DFT results

compound & symmetry & system & theory & lattice parameter a [Å] & ⟨d⟩ from the doped site to its 6 NNs [Å] & ΔV$_{atom}$/V$_{atom}$ [%] \\
\hline
ordered BaZr$_{0.5}$Ti$_{0.5}$O$_3$ & Fm$\bar{3}$m & substitutional vanadium on the Ti site, 1 out of 4 & r²SCAN & 8.176 & 1.965 & -0.532 \\